At the rev-vdW-DF2 level, the elementary step Zn(C2H5)* → Zn* + C2H5* on the (110) surface of tungsten shows a Zn-C distance in the transition state (breaking bond) of 2.23 Å, a magnitude of the transition state's imaginary frequency (rigid slab) of 46 cm-1, a net Bader charge on the adsorbate in the transition state of -0.33 e and a zero-point correction to the forward barrier of -0.05 eV.
According to rev-vdW-DF2, the reaction Zn(C2H5)2* → Zn(C2H5)* + C2H5* on Ir(111) precovered with 11.6 F per nm² (1.03 nm² cell) (remark: a reactant or product has no intact minimum; further bonds break past the saddle) has a Zn-C distance in the transition state (breaking bond) of 2.51 Å, a magnitude of the transition state's imaginary frequency (rigid slab) of 51 cm-1 and a net Bader charge on the adsorbate in the transition state of 1.39 e.